First-principles data

When Na2Mg2O3 [P21/c, monoclinic] is calculated with r2SCAN, the magnetization M is 0.0 μB/atom.
When Sn5Se7 [C2/m] is calculated with PBEsol, the magnetization M is 0.0 μB/atom.
We ran r2SCAN+rVV10 on ordered BeSn0.5Ge0.5P2 [I-4, tetragonal] and found that its magnetization M is 0.0 μB/atom.
When Pt2Ge [I4/mmm, tetragonal] is calculated with r2SCAN, the magnetization M is 0.0 μB/atom.
When SrLu2O4 [Cmcm] is calculated with r2SCAN, the magnetization M is 0.0 μB/atom.
We ran r2SCAN+rVV10 on Y2GaSn [Amm2, orthorhombic] and found that its magnetization M is 0.0 μB/atom.
When ScSbS3 [P21/m, monoclinic] is calculated with r2SCAN+rVV10, the magnetization M is 0.0 μB/atom.
When Y2NpRu3 [P4/mmm, tetragonal] is calculated with r2SCAN (remark: the magnetic order is undecided), the magnetization M is 0.0 μB/atom.
We ran r2SCAN on Ag2MgSiSeS3 [Cm, monoclinic] and found that its magnetization M is 0.0 μB/atom.
We ran r2SCAN on OsAl15C8 [P3m1] and found that its magnetization M is 0.0 μB/atom.
When ordered VSe1.5S0.5 [P-6m2, hexagonal] is calculated with r2SCAN+rVV10 (remark: the magnetic order is undecided), the magnetization M is 0.0 μB/atom.
When vanadium(III) oxide chloride [Pmmn, orthorhombic] is calculated with r2SCAN+U+rVV10, the magnetization M is 0.0 μB/atom.
When SrAcIn4Bi4 [P-3m1, trigonal] is calculated with r2SCAN+rVV10, the magnetization M is 0.0 μB/atom.
When Cu8Ir(BC2N2)(BC4N4)7(CN)N [P1, triclinic] is calculated with r2SCAN (remark: the magnetic order is undecided), the magnetization M is 0.0 μB/atom.
When Mg5Pt3 [P63/mcm, hexagonal] is calculated with r2SCAN, the magnetization M is 0.0 μB/atom.
We ran r2SCAN on MnNi2 [Immm] and found that its magnetization M is 0.0 μB/atom.